DFT results

AlN (F-43m) by r2SCAN+rVV10 (remark: doubtful: it includes the strain energy of another functional's geometry) -> energy difference ΔE with respect to the wurtzite phase 23.61 meV per atom
zinc blende GaN by PBEsol -> energy difference ΔE with respect to the wurtzite phase 5.91 meV per atom
InN (F-43m) by PBE (remark: doubtful: it includes the strain energy of another functional's geometry) -> energy difference ΔE with respect to the wurtzite phase 9.65 meV per atom
CdS (P63/mmc) by r2SCAN -> energy difference ΔE with respect to the wurtzite phase 132.4 meV per atom
ZnO (P63/mmc) by MACE-MPA-0+D3(BJ) (machine-learned potential) -> energy difference ΔE with respect to the wurtzite phase 280.2 meV per atom
6H-ZnS, relaxed from P63mc polymorph 1 by LDA (remark: doubtful: it includes the strain energy of another functional's geometry) -> energy difference ΔE with respect to the wurtzite phase -2.52 meV per atom